Calculated properties

ωB97M-V/SMD//B3LYP-D4 predicts that the intermediate in the aqueous cleavage of the Si-H bond of SiF3-H by water (helped by H3PO4) (3 further explicit waters, etchant at 1 mol/L, associative path; at this point: adduct) has a WBI of the Si–H bond to the leaving group of 0.83, an intrinsic atomic orbital partial charge on the central silicon atom of 1.75 e, a partial charge on the leaving hydrogen from intrinsic atomic orbital analysis of -0.23 e and a WBI of the newly formed Si–O bond of 0.67.
ωB97M-V/SMD//B3LYP-D4 predicts that the first transition state in the aqueous cleavage of the Si-H bond of SiH(SiH3)F-H (a cluster model of silicon) by HF (3 further explicit waters, etchant at 1 mol/L, associative path; at this point: Si-F forms and H transfer) has a WBI of the Si–H bond to the leaving group of 0.92, an intrinsic atomic orbital partial charge on the central silicon atom of 0.91 e, a partial charge on the leaving hydrogen from intrinsic atomic orbital analysis of -0.17 e and a Wiberg bond order of the Si–F bond being formed of 0.13.